The (100) face of NiCoHfSi2 in I-4m2 (3.7 Å film) was studied in GGA-PBEsol, where its work function φ equals 4.45 eV. Within DFT-LDA, ordered Hf0.5Zr0.5Cl4 in P2 is found to have an average volume per atom of 24.7 Å³ per atom. A tantalum-for-tungsten substitution (next to 3 S and 3 Se) in MoWSSe3 in P3m1 (1 in 6) was studied in GGA-PBE (remark: doubtful: it includes the strain energy of another functional's geometry), where its ΔE_sub equals -0.87 eV. The (11-20) face of Au3In2Sb5 in R3m (6.7 Å film) was studied in GGA-PBEsol (remark: doubtful), where its electronic density of states near the Fermi level (within about 0.2 eV) equals 0.276 states/eV per atom.